| crystal | space group | method | remark | maximum local moment m_max [μB] | magnetisation μ0M [T] | magnitude of the spin polarization at the Fermi level [%] |
|---|---|---|---|---|---|---|
| orthorhombic Cs4Au | Cmmm | r2SCAN+rVV10 | the magnetic order is undecided | 0.02 | 0.02 | 9 |